First-principles data

rhombohedral RhCo$_{3}$ in R$\bar{3}$m by AM05 (remark: doubtful: it includes the strain energy of another functional's geometry) → E$_{form}$ 0.11 eV atom⁻¹
tetragonal CaCdF$_{4}$ in P4/mmm by rSCAN (remark: doubtful: it includes the strain energy of another functional's geometry) → E$_{form}$ -3.35 eV atom⁻¹
K2Li2AsBr in R3m by LDA → E$_{form}$ -0.91 eV atom⁻¹
RuCo3 in C2/m by PBEsol (remark: doubtful: it includes the strain energy of another functional's geometry) → E$_{form}$ 0.18 eV atom⁻¹
trigonal WVN$_{2}$ in P$\bar{3}$m1 by SevenNet-0 (machine-learned potential) → E$_{form}$ -0.72 eV atom⁻¹
high quartz (SiO$_{2}$) by LDA (remark: doubtful: it includes the strain energy of another functional's geometry) → E$_{form}$ -3.15 eV atom⁻¹ [experiment: SiO2 (alpha quartz, P3121): formation enthalpy = -910.94 kJ/mol]
hexagonal Y$_{4}$As$_{2}$Se$_{3}$ in P$\bar{6}$m2 by TPSS (remark: doubtful: it includes the strain energy of another functional's geometry) → E$_{form}$ -1.52 eV atom⁻¹
rhombohedral Pb$_{2}$HfSnO$_{6}$ in R3m by PW91 → E$_{form}$ -2.08 eV atom⁻¹